Computed values

With r²SCAN, we obtain for tetragonal TaAl3 (I4/mmm) (D022 structure, under a constant hydrostatic tension of 2 GPa, in tension along [001], other stresses relaxed, stress and strain counted from the hydrostatic state) a [100] lateral strain at a longitudinal tensile strain of 1% of -0.1 %, a [100] lateral strain at a longitudinal tensile strain of 2.5% of -0.3 %, a [100] lateral strain at a longitudinal tensile strain of 5% of -0.6 %, a [100] lateral strain at a longitudinal tensile strain of 7.5% of -0.8 %, a [100] lateral strain at a longitudinal tensile strain of 10% of -1.0 % and a [100] lateral strain at a longitudinal tensile strain of 12.5% of -1.1 %.
Calculations on an ordered alloy formed by replacing 1 out of every 16 W atoms with Cd in W (Im-3m) (neutral W15Cd cell of symmetry Pm-3m, in tension along [100], other stresses relaxed) with r²SCAN yield a [010] lateral strain at a longitudinal tensile strain of 15% of -4.9 %, a [010] lateral strain at a longitudinal tensile strain of 17.5% of -5.8 %, a [010] lateral strain at a longitudinal tensile strain of 18.8% of -6.3 % and a [010] lateral strain at a longitudinal tensile strain of 20% of -6.9 %.
With r²SCAN, we obtain for cubic ZrN (Fm-3m) (in tension along [211], other stresses relaxed) a [01-1] lateral strain at a longitudinal tensile strain of 1% of -0.2 %, a [01-1] lateral strain at a longitudinal tensile strain of 2.5% of -0.5 %, a [01-1] lateral strain at a longitudinal tensile strain of 5% of -1.0 %, a [01-1] lateral strain at a longitudinal tensile strain of 7.5% of -1.5 %, a [01-1] lateral strain at a longitudinal tensile strain of 10% of -1.9 % and a [01-1] lateral strain at a longitudinal tensile strain of 12.5% of -2.3 %.
Calculations on CoSi (P213) (B20 structure, in tension along [110], other stresses relaxed) with r²SCAN yield a transverse strain perpendicular to the loading direction and to [001] at 13.2% tensile strain of -3.4 % and a transverse strain perpendicular to the loading direction and to [001] at 15% tensile strain of -4.4 %.
Calculations on NaCl (Fm-3m) (in tension along [110], other stresses relaxed) with r²SCAN (remark: past the first instability in r2SCAN) yield a [001] lateral strain at a longitudinal tensile strain of 22.5% of -3.7 %, a [001] lateral strain at a longitudinal tensile strain of 25% of -4.1 %, a [001] lateral strain at a longitudinal tensile strain of 25.6% of -4.2 %, a [001] lateral strain at a longitudinal tensile strain of 26.2% of -4.3 %, a [001] lateral strain at a longitudinal tensile strain of 27.5% of -4.5 % and a [001] lateral strain at a longitudinal tensile strain of 28.1% of -4.6 %.
With r²SCAN, we obtain for BAs (F-43m) (in tension along [221], other stresses relaxed) a [1-10] lateral strain at a longitudinal tensile strain of 15% of -0.3 %, a [1-10] lateral strain at a longitudinal tensile strain of 17.5% of -0.3 % and a [1-10] lateral strain at a longitudinal tensile strain of 20% of -0.4 %.
Calculations on an ordered alloy formed by replacing 1 out of every 8 P atoms with Bi in InP (F-43m) (neutral In8P7Bi cell of symmetry F-43m, in tension along [111], other stresses relaxed) with r²SCAN yield a transverse strain perpendicular to the loading direction and to [1-10] at 1% tensile strain of -0.2 %, a transverse strain perpendicular to the loading direction and to [1-10] at 2.5% tensile strain of -0.5 %, a transverse strain perpendicular to the loading direction and to [1-10] at 5% tensile strain of -1.0 %, a transverse strain perpendicular to the loading direction and to [1-10] at 7.5% tensile strain of -1.4 %, a transverse strain perpendicular to the loading direction and to [1-10] at 10% tensile strain of -1.7 % and a transverse strain perpendicular to the loading direction and to [1-10] at 12.5% tensile strain of -1.9 %.
With r²SCAN, we obtain for TiO2 (I41/amd) (anatase structure, in tension along [100], other stresses relaxed) a [010] lateral strain at a longitudinal tensile strain of 1% of -0.2 % and a [010] lateral strain at a longitudinal tensile strain of 2.5% of -0.5 %.
With r²SCAN, we obtain for cubic HfN (Fm-3m) (in tension along [111], other stresses relaxed) (remark: past the first instability in r2SCAN) a [1-10] lateral strain at a longitudinal tensile strain of 50% of -4.6 %.
With r²SCAN, we obtain for an ordered alloy formed by replacing 1 out of every 16 Ge atoms with Bi in Ge (Fd-3m) (neutral Ge15Bi cell of symmetry F-43m, in tension along [111], other stresses relaxed) a transverse strain perpendicular to the loading direction and to [1-10] at 11.9% tensile strain of -1.9 %.
With r²SCAN, we obtain for an ordered alloy formed by replacing 1 out of every 8 Ti atoms with Ir in TiN (Fm-3m) (neutral Ti7IrN8 cell of symmetry Fm-3m, in tension along [100], other stresses relaxed) a [010] lateral strain at a longitudinal tensile strain of 1% of -0.3 %, a [010] lateral strain at a longitudinal tensile strain of 1.75% of -0.5 %, a [010] lateral strain at a longitudinal tensile strain of 2.5% of -0.8 %, a [010] lateral strain at a longitudinal tensile strain of 5% of -1.4 %, a [010] lateral strain at a longitudinal tensile strain of 7.5% of -2.0 % and a [010] lateral strain at a longitudinal tensile strain of 10% of -2.4 %.
With r²SCAN, we obtain for an ordered alloy with Sc on 1 of 8 Ga sites in GaN (P63mc) (wurtzite structure, neutral Ga7ScN8 cell of symmetry P3m1, in tension along [0001], other stresses relaxed) a [2-1-10] lateral strain at a longitudinal tensile strain of 12.9% of -1.9 %, a [2-1-10] lateral strain at a longitudinal tensile strain of 13.3% of -1.9 % and a [2-1-10] lateral strain at a longitudinal tensile strain of 15% of -1.8 %.